When the point defect V_Se^0 in Al2SSe2 (Imm2) (simulation box of 45 atoms) is calculated with mBJ, the calculated widest gap in the density of states around EF is 1.923 eV and the calculated highest occupied to lowest unoccupied eigenvalue gap is 1.923 eV.

When the point defect Pb_Zn (site 1 of 2) in 4H-zinc sulphide (1 out of 16) is calculated with mBEEF (remark: doubtful: it includes the strain energy of another functional's geometry), the ΔE_sub is 2.1 eV.